Simulation summary

Calculations on the Ni-rich (1 0 0) antiphase boundary with displacement vector 1/2[1 $\bar{1}$ 1] in CsCl-type NiAl with r2SCAN yield an excess volume per area (against the perfect crystal with as many atoms) of -0.19 Å, a shortest Al-Al distance of 2.86 Å, a shortest Al-Ni distance of 2.41 Å and a shortest Ni-Ni distance of 2.49 Å.
With r2SCAN, we obtain for the asymmetric 45.0° grain boundary (4 -4 1)/(-1 -14 10) (Σ99) in fcc Rh an excess volume per area of 0.31 Å and a shortest Rh-Rh distance of 2.42 Å.
Calculations on the θ-CuAl$_2$ ($\bar{1}$0 $\bar{3}$ $\bar{1}$)/(9 4 $\bar{3}$) 54° asymmetric GB with r2SCAN yield an excess volume per area of 0.04 Å, a shortest Al-Al distance of 2.59 Å, a shortest Al-Cu distance of 2.36 Å and a shortest Cu-Cu distance of 2.38 Å.
Calculations on the 22° asymmetric boundary in hcp ruthenium where an (10 $\bar{9}$ $\bar{1}$ 7) plane meets an (5 $\bar{1}$1 6 7) plane with r2SCAN yield an excess volume per area of 0.27 Å and a shortest Ru-Ru distance of 2.38 Å.
With r2SCAN, we obtain for the asymmetric 65° grain boundary (-1 1 -8)/(7 1 2) in C11b MoSi2 an excess volume per area of 0.45 Å, a shortest Si-Si distance of 2.32 Å, a shortest Si-Mo distance of 2.43 Å and a shortest Mo-Mo distance of 3.05 Å.
Calculations on the asymmetric 50.1° grain boundary (2 -3 0)/(-2 8 -7) (Σ39) in CsCl-type RuAl with r2SCAN yield an excess volume per area of 0.36 Å, a shortest Al-Al distance of 2.52 Å, a shortest Al-Ru distance of 2.34 Å and a shortest Ru-Ru distance of 2.42 Å.
With r2SCAN, we obtain for the asymmetric 40.5° grain boundary (5 -14 3)/(-5 -13 6) (Σ23) in fcc Cu an excess volume per area of 0.26 Å and a shortest Cu-Cu distance of 2.27 Å.
With r2SCAN, we obtain for the asymmetric 40.5° grain boundary (5 -14 3)/(-5 -13 6) (Σ23) in L12 Al3Sc an excess volume per area of 0.44 Å, a shortest Al-Al distance of 2.50 Å, a shortest Al-Sc distance of 2.67 Å and a shortest Sc-Sc distance of 3.09 Å.
With r2SCAN, we obtain for the asymmetric 33.6° grain boundary (-2 -13 5)/(-3 -3 2) (Σ33) in bcc Ta (remark: a lower structure may exist) an excess volume per area of 0.27 Å and a shortest Ta-Ta distance of 2.66 Å.
Calculations on the (0 1 $\bar{1}$)/($\bar{5}$ 8 $\bar{3}$) asymmetric tilt grain boundary with a 38.2° misorientation about [111] in fcc Ir with r2SCAN yield an excess volume per area of 0.36 Å and a shortest Ir-Ir distance of 2.53 Å.